Calculations on rhombohedral Pb5SSe2Te2 (space group R3m) with HSE06 hybrid DFT yield a theoretical smallest direct gap of 0.781 eV. Calculations on IF3 (space group Cmc21) with DSH (remark: doubtful: the cell's symmetry or starting geometry may have kept it from a lower structure) yield a theoretical smallest direct gap of 5.117 eV.